At the DFT-PBEsol level, the band of the Si-O stretch of O bonded to Ru and Si (mixed with the Si-O stretch of OH bonded to Si; the lower in wavenumber of 2 such; one mode per cell) at the reacting site after the step O-H* + O-Ru(C5H5)* → (O)2Ru* + CpH (earlier: RuCp2 binds at O-H and loses Cp as CpH) on amorphous SiO2 surface model (OH coverage = 4.1 nm⁻²) (1.5 nm² cell) (remark: one small patch, and a learned potential made the glass; the product may have lower forms) shows an avg. bond length (stretching bonds) of 1.630 Å.

At the rev-vdW-DF2 level, the band of the Hf-N stretch of NH2 bonded to Hf (the lower in wavenumber of 2 such; one mode per cell) at the reacting site after the step N-HfCl2(NH2)* + NH3 → N-HfCl(NH2)2* + HCl (earlier: HfCl4 binds at N-H and loses Cl as HCl, then NH3 replaces the grafted group's Cl with NH2, releasing HCl) on β-Si3N4(0001) (NH2: 6.0 nm⁻², NH: 6.0 nm⁻²) (1.5 nm² cell) (remark: the product may have lower forms) shows an avg. bond length (stretching bonds) of 2.146 Å.